crystal; symmetry; functional; result
Ca2MgZn4Si3; P-4m2; DFT (r2SCAN); "interband imaginary permittivity ε″ at 0.5 eV 14; interband imaginary permittivity ε″ at 0.75 eV 9.2; interband imaginary permittivity ε″ at 1 eV 15; interband imaginary permittivity ε″ at 1.25 eV 17; interband imaginary permittivity ε″ at 1.5 eV 17; interband imaginary permittivity ε″ at 2 eV 21"
ZrAgZn; P-6m2; DFT (r2SCAN); "average net Bader charge per Zr atom 1.21 e; average net Bader charge per Ag atom -0.83 e; average net Bader charge per Zn atom -0.38 e"
Th5Sn3; P63/mcm; DFT (r2SCAN); "6d orbital population per Th atom (occupied states) 2.9; centroid of the occupied Th 6d PDOS (EF = 0) -1.56 eV; 5f orbital population per Th atom (occupied states) 0.4; centroid of the occupied Th 5f PDOS (EF = 0) -1.16 eV; 5s orbital population per Sn atom (occupied states) 1.3; centroid of the occupied Sn 5s PDOS (EF = 0) -7.28 eV"
BaPd4Si2; P42/mnm; DFT (r2SCAN); "Re εr at 633 nm wavelength -5.4; imaginary relative permittivity (2nk) at 633 nm 14"